DFT results

1. InGaZnO4 in the amorphous state, O atom (bonded to 1 In, 1 Ga and 1 Zn; to 1 In, 1 Ga and 2 Zn without the defect; 3.66 Å from the defect) at an O vacancy (charge +2; the missing O was bonded to 1 Ga and 2 Zn; nearest metals Zn at 1.9 Å, Ga at 2.1 Å, Zn at 2.6 Å, Zn at 2.8 Å and Zn at 3.3 Å): DFT (r2SCAN) (remark: such values missed their lab check; a learned potential made the glass) oxygen-17 quadrupolar coupling C_Q 3.51 MHz, quadrupole asymmetry parameter η 0.54